First-principles data

At the HSE06 on r2SCAN geometries level, an O atom (bonded to 3 In at 2.08 to 2.28 Å) in amorphous indium gallium zinc oxide with an atomic ratio of In:Ga:Zn = 3:1:1 (melt-quench model no. 2, without defects) (remark: such values missed their lab check; a learned potential made the glass) shows a quadrupole coupling C_Q of ¹⁷O of 4.49 MHz. At the HSE06 on r2SCAN geometries level, an O atom (bonded to 2 Ga and 1 Zn; 2.94 Å from the defect) at an O vacancy (charge 0; the missing O was bonded to 1 In, 1 Ga and 2 Zn; nearest metals In at 1.6 Å, Zn at 1.8 Å, Ga at 2.3 Å, Zn at 2.8 Å and Ga at 3.4 Å) in a-InGaZnO4 (cooling rate 270 K/ps) (remark: such values missed their lab check; a learned potential made the glass) shows a quadrupole coupling C_Q of ¹⁷O of 5.72 MHz. At the DFT (r2SCAN) level, an O atom (bonded to 3 Ga; 2.79 Å from the defect) at interstitial H (charge -1; as a hydroxyl; nearest metals Ga at 2.4 Å, Ga at 2.6 Å, Ga at 2.7 Å, Ga at 2.8 Å and Ga at 2.9 Å) in amorphous Ga2O3 (remark: such values missed their lab check; a learned potential made the glass; metals trap two of the electrons, and in HSE06 such forms are almost never as stable as charge +1; includes a lasting rearrangement of the glass) shows a quadrupole coupling C_Q of ¹⁷O of 4.76 MHz and a field-gradient asymmetry η of 0.52. According to r2SCAN with semicore states, an O atom (bonded to 2 In, 1 Ga and 1 Zn at 2.03 to 2.18 Å) in amorphous indium gallium zinc oxide with an atomic ratio of In:Ga:Zn = 2:1:2 (melt-quench model no. 1, without defects) (remark: such values missed their lab check; a learned potential made the glass) has a quadrupole coupling C_Q of ¹⁷O of -2.92 MHz. At the LAK on r2SCAN geometries level, an O atom (bonded to 3 In and 1 Ga; 2.61 Å from the defect) at an O vacancy (charge +2; the missing O was bonded to 3 In; nearest metals In at 1.9 Å, In at 2.2 Å, In at 2.6 Å, In at 3.5 Å and In at 3.7 Å) in amorphous indium gallium zinc oxide with an atomic ratio of In:Ga:Zn = 10:1:1 (remark: such values missed their lab check; a learned potential made the glass; the structure isn't a minimum in HSE06; includes a lasting rearrangement of the glass) shows a quadrupole coupling C_Q of ¹⁷O of 2.53 MHz. According to LAK on r2SCAN geometries, an O atom (bonded to 1 Ga and 2 Zn; 2.73 Å from the defect) at an O vacancy holding one H (charge -1; as H on metal; the missing O was bonded to 2 Ga and 2 Zn; nearest metals Ga at 1.8 Å, Ga at 2.2 Å, Zn at 2.4 Å, Zn at 2.6 Å and Zn at 2.9 Å) in amorphous indium gallium zinc oxide with an atomic ratio of In:Ga:Zn = 1:3:6 (remark: such values missed their lab check; a learned potential made the glass; metals trap two of the electrons, and in HSE06 such forms are almost never as stable as charge +1) has a quadrupole coupling C_Q of ¹⁷O of 5.26 MHz. At the LAK on r2SCAN geometries level, an O atom (bonded to 2 In, 1 Ga and 1 Zn; 2.45 Å from the defect) at interstitial H (charge -1; as H on metal; nearest metals Zn at 1.8 Å, In at 1.8 Å, In at 2.8 Å, Ga at 2.9 Å and In at 3.0 Å) in amorphous In-Ga-Zn oxide (In:Ga:Zn = 4:1:1) (remark: such values missed their lab check; a learned potential made the glass; usually not the lowest form at this charge) shows a quadrupole coupling C_Q of ¹⁷O of 2.06 MHz. According to DFT (r2SCAN), an O atom (bonded to 4 In; to 3 In without the defect; 2.86 Å from the defect) at interstitial H (charge -1; as H on metal; nearest metals In at 1.9 Å, In at 2.0 Å, In at 2.8 Å, In at 2.8 Å and In at 3.3 Å) in amorphous In2O3 (remark: such values missed their lab check; a learned potential made the glass; usually not the lowest form at this charge) has a quadrupole coupling C_Q of ¹⁷O of -3.74 MHz and a field-gradient asymmetry η of 0.80. According to HSE06 on r2SCAN geometries, an O atom (neighbours Zn at 1.91 Å (which has 4 O), In at 2.09 Å (5 O), In at 2.16 Å (6 O), Ga at 2.31 Å (4 O); 2.34 Å from the defect) at an O vacancy (charge 0; the missing O was bonded to 1 In, 1 Ga and 2 Zn; nearest metals In at 1.5 Å, Ga at 1.8 Å, Zn at 1.8 Å, Zn at 2.8 Å and Ga at 3.7 Å) in amorphous indium gallium zinc oxide with an atomic ratio of In:Ga:Zn = 2:1:1 (remark: such values missed their lab check; a learned potential made the glass) has a quadrupole coupling C_Q of ¹⁷O of 2.06 MHz and a field-gradient asymmetry η of 0.79. According to LAK on r2SCAN geometries, an O atom (bonded to 1 In and 2 Ga; 3.15 Å from the defect) at an O vacancy holding two H (charge +2; as one H on metal and a hydroxyl; the missing O was bonded to 2 In and 1 Ga; nearest metals Ga at 1.9 Å, In at 2.1 Å, In at 2.2 Å, Ga at 3.2 Å and Ga at 3.2 Å) in amorphous indium gallium zinc oxide with an atomic ratio of In:Ga:Zn = 1:3:2 (remark: such values missed their lab check; a learned potential made the glass) has a quadrupole coupling C_Q of ¹⁷O of 5.18 MHz. At the HSE06 on r2SCAN geometries level, an O atom (bonded to 2 In and 1 Ga; 3.05 Å from the defect) at an O vacancy (charge +2; the missing O was bonded to 2 In and 2 Zn; nearest metals Zn at 2.1 Å, In at 2.4 Å, In at 2.5 Å, Zn at 2.5 Å and In at 3.2 Å) in amorphous In-Ga-Zn oxide (In:Ga:Zn = 3:1:2) (remark: such values missed their lab check; a learned potential made the glass) shows a quadrupole coupling C_Q of ¹⁷O of 4.69 MHz. According to DFT (r2SCAN), an O atom (bonded to 2 In and 1 Ga; to 2 In and 2 Ga without the defect; 2.46 Å from the defect) at an O vacancy holding one H (charge +1; as H on metal; the missing O was bonded to 3 In and 1 Ga; nearest metals Ga at 1.8 Å, In at 2.3 Å, In at 2.4 Å, In at 2.8 Å and In at 3.7 Å) in indium gallium oxide (amorphous, 3 In per 1 Ga) (remark: such values missed their lab check; a learned potential made the glass) has a quadrupole coupling C_Q of ¹⁷O of 5.47 MHz and a field-gradient asymmetry η of 0.46.